DFT results

Zr6CN3 (R3), neutral V_{N} (site 2 of 3), 30-atom supercell; PBE; electronic density of states near the Fermi level (within about 0.4 eV): 0.609 states/eV per atom
Ti6CN5 (P-1), O_{N} (site 1 of 3), 1 out of 10; LDA; electronic density of states near the Fermi level (within about 0.4 eV): 0.404 states/eV per atom
Ga4Al2N5P (P3m1), Sn_{Al} (next to 4 N), 1 out of 8; r2SCAN; electronic density of states near the Fermi level (within about 0.4 eV): 0.061 states/eV per atom
In3AsSb2 (P-3m1), neutral In_{i}, 24-atom supercell; PBEsol; electronic density of states near the Fermi level (within about 0.4 eV): 0.366 states/eV per atom
Pt3S2Se4 (C2/m); PBE+D3(BJ); electronic density of states near the Fermi level (within about 0.4 eV): 0.210 states/eV per atom
manganese diboride (MnB2) (P6/mmm), Cu_{Mn}, 1 out of 8; PBEsol; electronic density of states near the Fermi level (within about 0.4 eV): 0.330 states/eV per atom; spin polarisation of the electronic states near the Fermi level: 18.49 %; net spin magnetic moment per cell: 3.859 μ_B; maximum local spin moment: 2.334 μ_B
NaBiH6 (R-3), neutral Bi-on-Na antisite, under -1.5% of biaxial strain in the (0001) plane, 32-atom cell; revPBE+D3(BJ) (remark: doubtful: it relaxed to a cell whose proportions differ from the given one's by over 8%); electronic density of states near the Fermi level (within about 0.4 eV): 0.084 states/eV per atom
Ti4Fe8SnC3 (Pm-3m); LDA; electronic density of states near the Fermi level (within about 0.4 eV): 0.399 states/eV per atom; maximum zone-centre phonon frequency ω_max of the modelled cell: 406.6 1/cm
Y2PtZn (P4/mmm), Ga_{Zn}, 25% Ga substitution; r2SCAN; electronic density of states near the Fermi level (within about 0.4 eV): 0.540 states/eV per atom
alpha-tin; LDA; electronic density of states near the Fermi level (within about 0.4 eV): 0.053 states/eV per atom
Sc5Si3 (P6_3/mcm), neutral V_{Si}, 32-atom supercell; PBE; electronic density of states near the Fermi level (within about 0.4 eV): 0.767 states/eV per atom
Zr2NbCN2 (Imm2), O substituting for N (site 1 of 2), 25% O; r2SCAN; electronic density of states near the Fermi level (within about 0.4 eV): 0.386 states/eV per atom
hexagonal close-packed zirconium(11-20) surface, 6.4 Å thick; BLYP (remark: doubtful: the cells may differ in a second way, such as a distortion that only some of them made, so their differences needn't come from the stated change); electronic density of states near the Fermi level (within about 0.4 eV): 1.458 states/eV per atom
Nb2WCN2 (P3m1), P_{C}, 1 out of 4; PBE; electronic density of states near the Fermi level (within about 0.4 eV): 0.154 states/eV per atom
Ir3RhO8 (Cmmm, No. 65), bismuth-on-iridium substitution (site 2 of 2), 1 in 6; PBEsol; electronic density of states near the Fermi level (within about 0.4 eV): 0.501 states/eV per atom
C15 TiCo2 (Fd-3m), neutral V_{Co}, 24-atom supercell; r2SCAN; electronic density of states near the Fermi level (within about 0.4 eV): 1.111 states/eV per atom; spin polarisation of the electronic states near the Fermi level: -35.91 %; net spin magnetic moment per cell: 12.86 μ_B; maximum local spin moment: 1.441 μ_B
LiHg3 (P6_3/mmc), Mg_{Li}, 25% Mg doping, +1.2% biaxial strain in the (0001) plane; PBE (remark: doubtful); electronic density of states near the Fermi level (within about 0.4 eV): 0.271 states/eV per atom
SnSi4C3Ge2 (Cm); PBEsol; electronic density of states near the Fermi level (within about 0.4 eV): 0.175 states/eV per atom
ZrTiPt2Si4 (Pm); PBE (remark: doubtful: the average over energy may be far from the value at the Fermi level itself, and can even change the other way); electronic density of states near the Fermi level (within about 0.4 eV): 0.425 states/eV per atom
VNbS4 (P-6m2); vdW-DF-C09; electronic density of states near the Fermi level (within about 0.4 eV): 0.601 states/eV per atom; spin polarisation of the electronic states near the Fermi level: -11.10 %; maximum local spin moment: 0.745 μ_B
TaRuCo2 (P4/mmm), Ni substituting for Ru, 1 in 8; PBEsol; electronic density of states near the Fermi level (within about 0.4 eV): 1.043 states/eV per atom
ordered Hf0.5Zr0.5 (P-6m2), neutral V_{Hf}, 36-atom supercell; PBE; electronic density of states near the Fermi level (within about 0.4 eV): 1.052 states/eV per atom
SnC3Si8 (Cm); PBE; electronic density of states near the Fermi level (within about 0.4 eV): 0.151 states/eV per atom; maximum zone-centre phonon frequency ω_max of the modelled cell: 996.2 1/cm
Ni6MnSe8 (Fm-3m); r2SCAN; electronic density of states near the Fermi level (within about 0.4 eV): 0.653 states/eV per atom; spin polarisation of the electronic states near the Fermi level: -14.19 %; maximum local spin moment: 3.251 μ_B